Computed values

Calculations on Al(CH3CH(CH2)CH3)(dmap) adsorbed on Al/Cu-terminated η2-CuAl(001) (axes b < c < a) (dmap: 1-dimethylamino-2-propoxide) with rev-vdW-DF2 yield a r(Al–N) within the adsorbate of 2.11 Å and a largest C-N bond length inside the adsorbate of 1.49 Å.